optB86b-vdW on r2SCAN geometries predicts that osmium hopping between interstitial positions in cobalt disilicide [Fm3̄m, No. 225] (remark: not checked against measurements) has a 3D migration barrier of 2.59 eV and a highest saddle-point energy along the Os diffusion path relative to bulk Os of 3.11 eV.
DFT-r2SCAN predicts that an O atom (bonded to 3 Ga and 1 Zn; to 3 Ga without the defect; 3.24 Å from the defect) at interstitial H (charge -1; as a hydroxyl; nearest metals Zn at 2.5 Å, Ga at 2.5 Å, Ga at 2.6 Å, Ga at 2.6 Å and Ga at 2.8 Å) in amorphous Ga-Zn oxide (Ga:Zn = 5:1) (remark: such values missed their lab check; a learned potential made the glass; metals trap two of the electrons) has a C_Q (e²qQ/h) of ¹⁷O of 3.69 MHz and an asymmetry parameter η of the electric field gradient tensor of 0.42.
r2SCAN + T-matrix and Boltzmann transport gives Y on B's site in zinc-blende BP [F-43m] (charge +2, Y relaxed off the site, no free-carrier scattering, 1e20 defects/cm³) (remark: this method missed its lab check on dopants that give free carriers; rough, as its electronic state depends on the k-points; rough, as an atom is too loosely held to be harmonic; sensitive to a small gap between the defect's levels; its structure depends on the supercell's size) a 300 K lattice thermal conductivity with phonon MFPs boundary-limited to 20 nm of 23.0 W/m·K, a 300 K lattice thermal conductivity with phonon MFPs boundary-limited to 100 nm of 44.2 W/m·K and a 300 K lattice thermal conductivity with phonon MFPs boundary-limited to 1000 nm of 64.1 W/m·K.
DFT-PBEsol predicts that polar orthorhombic (Pca21) HfO2 with Al on 3.12% of the cation sites and P on 3.12% of the cation sites (stress-free, one quasi-random Hf30AlPO64 cell, uniform polarization reversal with oxygen crossing the cation planes, through Pbcm) (remark: not checked against measurements; a more distorted form of the stress-free polar phase is lower) has a ferroelectric switching barrier of 162.6 meV per formula unit, an energy of the polarization-reversed state with respect to the starting state, for a fixed dopant arrangement of -2.1 meV per formula unit and a ½ΔP on switching, c-axis component of 76.8 μC/cm2.